DFT results

| crystal | space group | theory | formation energy from the elements [eV per atom] |
|---|---|---|---|
| In16Ag16TeSe16S15 | #3 | HSEsol | -0.53 |
| SnHgCa2 | #225 | r2SCAN+rVV10 | -0.75 |
| CoSrSi | #129 | r²SCAN | -0.42 |
| Y3W3Mo2O20 | C2/c | r2SCAN+U | -2.57 |